First-principles data

Within DFT-r2SCAN, Mg4RhIrSi2 (P-6m2) is found to have a plasma frequency of 5.17 eV, a rms Fermi velocity of 9.81 ×10⁵ m/s, a resistivity times mean free path of 18.8 ×10⁻¹⁶ Ω m², a lowest plasma frequency of 0.90 eV, a highest plasma frequency of 6.30 eV and a resistivity times mean free path along best axis of 12.7 ×10⁻¹⁶ Ω m².
Within r²SCAN+rVV10, RbTh2Se6 (Immm) is found to have a plasma frequency of 3.95 eV, a rms Fermi velocity of 14.6 ×10⁵ m/s, a resistivity times mean free path of 46.0 ×10⁻¹⁶ Ω m², a lowest plasma frequency of 0.12 eV, a highest plasma frequency of 6.83 eV and a resistivity times mean free path along best axis of 15.4 ×10⁻¹⁶ Ω m².
Within DFT-r2SCAN, trigonal Zn12Au7La2 (P-3) is found to have a plasma frequency of 4.17 eV, a rms Fermi velocity of 5.52 ×10⁵ m/s, a resistivity times mean free path of 16.6 ×10⁻¹⁶ Ω m², a lowest plasma frequency of 3.38 eV, a highest plasma frequency of 5.41 eV and a resistivity times mean free path along best axis of 9.82 ×10⁻¹⁶ Ω m².
Within r²SCAN+rVV10, tetragonal Bi4Mg6Ba (I4/mmm) is found to have a plasma frequency of 2.74 eV, a rms Fermi velocity of 4.33 ×10⁵ m/s, a resistivity times mean free path of 29.8 ×10⁻¹⁶ Ω m², a lowest plasma frequency of 2.62 eV, a highest plasma frequency of 2.95 eV and a resistivity times mean free path along best axis of 28.7 ×10⁻¹⁶ Ω m².
tetragonal IrNi3Sc2Si4 (P-4m2) was studied in DFT-r2SCAN, where its plasma frequency equals 4.49 eV, its rms Fermi velocity equals 5.37 ×10⁵ m/s, its resistivity times mean free path equals 13.5 ×10⁻¹⁶ Ω m², its lowest plasma frequency equals 4.07 eV, its highest plasma frequency equals 4.69 eV and its resistivity times mean free path along best axis equals 12.3 ×10⁻¹⁶ Ω m².
Within DFT-r2SCAN, cubic SnIn3Pd4 (Im-3m) is found to have a plasma frequency of 6.41 eV, a rms Fermi velocity of 10.0 ×10⁵ m/s and a resistivity times mean free path of 12.3 ×10⁻¹⁶ Ω m².
Within DFT-r2SCAN, orthorhombic Zn6Mg6Ba (Immm) is found to have a plasma frequency of 4.52 eV, a rms Fermi velocity of 6.86 ×10⁵ m/s, a resistivity times mean free path of 18.0 ×10⁻¹⁶ Ω m², a lowest plasma frequency of 3.73 eV, a highest plasma frequency of 5.55 eV and a resistivity times mean free path along best axis of 12.9 ×10⁻¹⁶ Ω m².
Within DFT-r2SCAN, monoclinic Ir3SrP2 (C2/m) is found to have a plasma frequency of 2.39 eV, a rms Fermi velocity of 3.12 ×10⁵ m/s, a resistivity times mean free path of 29.6 ×10⁻¹⁶ Ω m², a lowest plasma frequency of 1.48 eV, a highest plasma frequency of 2.89 eV and a resistivity times mean free path along best axis of 19.8 ×10⁻¹⁶ Ω m².
Within DFT-r2SCAN, Y3Pt4Ga7 (C2/m) is found to have a plasma frequency of 3.69 eV, a rms Fermi velocity of 4.72 ×10⁵ m/s, a resistivity times mean free path of 18.3 ×10⁻¹⁶ Ω m², a lowest plasma frequency of 2.61 eV, a highest plasma frequency of 4.92 eV and a resistivity times mean free path along best axis of 10.7 ×10⁻¹⁶ Ω m².
HfTa8Nb2 (C2/m) was studied in DFT-r2SCAN, where its plasma frequency equals 6.01 eV, its rms Fermi velocity equals 4.38 ×10⁵ m/s, its resistivity times mean free path equals 6.29 ×10⁻¹⁶ Ω m², its lowest plasma frequency equals 5.17 eV, its highest plasma frequency equals 7.19 eV and its resistivity times mean free path along best axis equals 4.35 ×10⁻¹⁶ Ω m².
Within DFT-r2SCAN, Zr3Cu4Al2 (C2/m) is found to have a plasma frequency of 2.96 eV, a rms Fermi velocity of 2.83 ×10⁵ m/s, a resistivity times mean free path of 17.5 ×10⁻¹⁶ Ω m², a lowest plasma frequency of 2.39 eV, a highest plasma frequency of 3.51 eV and a resistivity times mean free path along best axis of 12.4 ×10⁻¹⁶ Ω m².
trigonal Co3Sr2 (P-3m1) was studied in r²SCAN+rVV10, where its plasma frequency equals 3.20 eV, its rms Fermi velocity equals 4.01 ×10⁵ m/s, its resistivity times mean free path equals 20.8 ×10⁻¹⁶ Ω m², its lowest plasma frequency equals 1.28 eV, its highest plasma frequency equals 3.81 eV and its resistivity times mean free path along best axis equals 14.7 ×10⁻¹⁶ Ω m².